{"formula": "surface step CHCHCCH* + O* → CHCCHC* + OH* on the (10-11) face of ruthenium", "xc": "rev-vdW-DF2", "remark": "not checked against measurements", "reaction energy with each species adsorbed separately [eV]": 0.28}
{"formula": "the reaction AlH2F* → AlHF* + H* on Mo(110)", "xc": "r²SCAN+rVV10//rev-vdW-DF2", "remark": "this method puts whole depositions too far uphill", "reaction energy with each species adsorbed separately [eV]": -0.12}